Computed values

monoclinic Y6GeTe3Se2(010) slab [C2/m], 6.2 Å film | r²SCAN+SOC (remark: doubtful: it includes the strain energy of another functional's geometry) | surface energy 0.82 J/m^2
orthorhombic In4GaAs2Sb3(010) slab [Imm2], 8.9 Å film | LDA (remark: doubtful: it includes the strain energy of another functional's geometry) | surface energy 0.55 J/m^2
hexagonal Sc4InAl(11-20) slab [P-6m2], 9.8 Å film | LDA (remark: doubtful: it includes the strain energy of another functional's geometry) | surface energy 1.43 J/m^2
tetragonal RbLiWO4(100) slab [I-4], 11.5 Å film | MACE-MPA-0 (machine-learned potential) | surface energy 0.30 J/m^2
orthorhombic CsGaBr4 (cesium tetrabromogallate) [Pnma], (001) surface plane, 10.0 Å film | PBEsol | surface energy 0.04 J/m^2
tetragonal Na4UO5(001) slab [I4/m], 4.6 Å film | r²SCAN+rVV10 | surface energy 0.67 J/m^2
tetragonal AgCu2(110) slab [I4/mmm], 9.6 Å film | vdW-DF-C09 | surface energy 1.78 J/m^2
hexagonal Hf6ZrTi2(10-10) slab [P6/mmm], 4.2 Å film | HSE06 (remark: doubtful: it includes the strain energy of another functional's geometry) | surface energy 2.13 J/m^2
TiTaZnC [R3m], (11-20) surface, 4.6 Å film | r2SCAN | surface energy 2.50 J/m^2
SnSiO4 [Cmmm], (010) surface, 12.9 Å film | MACE-MPA-0 (machine-learned potential) | surface energy 1.08 J/m^2
orthorhombic TaNiP(010) slab [Pnma], 3.6 Å film | TM (remark: doubtful: it includes the strain energy of another functional's geometry) | surface energy 2.58 J/m^2
tetragonal Mg5Ni(110) slab [P4/mmm], 4.4 Å film | r²SCAN+rVV10 | surface energy 1.00 J/m^2